First-principles data

| Formula | Space group | experiment | Functional | Result |
|---|---|---|---|---|
| orthorhombic titanium osmium silicide (TiOsSi) | Ima2, No. 46 | - | DFT (r2SCAN) | density 10.36 g/cm^3; energy above the convex hull of competing phases -93 meV atom⁻¹; cohesion energy 6.63 eV per atom; D(EF) 0.28 per eV per atom |
| LaTe2 | C2/m | LaTe2 (Fe2As structure, P4/nmm): density = 6.82 g/cm³ | DFT (r2SCAN) | density 5.74 g/cm^3; energy above the convex hull of competing phases 85 meV atom⁻¹; cohesion energy 4.36 eV per atom |